Computed values

compound	system	functional	remark	atomic s spin population ρ_s in the PAW sphere [electrons]	p contribution to the atom's net spin in its projector augmented-wave (PAW) sphere [electrons]	d component of the site-projected spin magnetisation (PAW sphere) [electrons]
a-InGaZnO4	In atom (neighbours O at 2.05, 2.05, 2.06, 2.18 and 2.34 Å; nearest metal Ga at 3.10 Å; 2.48 Å from the defect) at an O vacancy holding one H (charge 0; as H on metal; the missing O was bonded to 2 In and 1 Ga; nearest metals Ga at 2.1 Å, Ga at 2.3 Å, In at 2.5 Å, In at 2.7 Å and In at 3.4 Å)	LAK on r²SCAN geometries	a learned potential made the glass; it may ionize in a larger cell; this form is never the stable one in HSE06	0.003	0.002	0.001
amorphous In-Ga-Zn-O (In:Ga:Zn = 1:3:2)	Zn atom (neighbours O at 1.92, 1.94 and 2.21 Å; H at 1.65 Å; nearest metal Zn at 2.93 Å; 1.65 Å from the defect) at an O vacancy holding one H (charge 0; as H on metal; the missing O was bonded to 1 In, 1 Ga and 1 Zn; nearest metals Zn at 1.9 Å, In at 2.2 Å, Ga at 2.9 Å, Zn at 3.3 Å and Zn at 3.7 Å)	r2SCAN meta-GGA	a learned potential made the glass; this form is never the stable one in HSE06	0.015	0.016	0.005